* TiPTe (Immm): DFT (r2SCAN) ε1 at 633 nm 12, Im(ε) at 633 nm 16
* Er₃Rh₃Ga₈ (Immm): DFT (r2SCAN) ε1 at 633 nm 2.5, Im(ε) at 633 nm 22
* Nb₄CN (C2/m): DFT (r2SCAN) ε1 at 633 nm 4.1, Im(ε) at 633 nm 22
* HfZrRh (Cmcm): DFT (r2SCAN) ε1 at 633 nm 3.3, Im(ε) at 633 nm 27
* Ca₁₀Sb₄O₃ (I4/mmm): DFT (r2SCAN) ε1 at 633 nm 4.6, Im(ε) at 633 nm 1.3
* LaScCo₄B₄ (P4/mmm): DFT (r2SCAN) ε1 at 633 nm 0.32, Im(ε) at 633 nm 20
* CaLaGa₄ (Immm): DFT (r2SCAN) ε1 at 633 nm -1.3, Im(ε) at 633 nm 16
* europium polonide (Fm3̄m): r²SCAN+rVV10 ε1 at 633 nm 7.3, Im(ε) at 633 nm 1.8
* Ni₉CuZn₂ (P4/mmm): DFT (r2SCAN) ε1 at 633 nm -11, Im(ε) at 633 nm 18
* AmPd₂ (Fd3̄m): DFT (r2SCAN) ε1 at 633 nm 0.84, Im(ε) at 633 nm 24
* ZrNbCu (P4/nmm): DFT (r2SCAN) ε1 at 633 nm 2.6, Im(ε) at 633 nm 26
* Ag₃ZnIn₂ (C2/c): DFT (r2SCAN) ε1 at 633 nm -22, Im(ε) at 633 nm 27
* HfPd₂Zn (Pmmn): DFT (r2SCAN) ε1 at 633 nm 4.8, Im(ε) at 633 nm 18
* Ba2MgPt3Ga4 (P-4m2): DFT (r2SCAN) ε1 at 633 nm -5.3, Im(ε) at 633 nm 15
* BaZn₂Ga₃ (P6/mmm): DFT (r2SCAN) ε1 at 633 nm -10, Im(ε) at 633 nm 21
* Hf2MoPd (P4/mmm): DFT (r2SCAN) ε1 at 633 nm 2.8, Im(ε) at 633 nm 22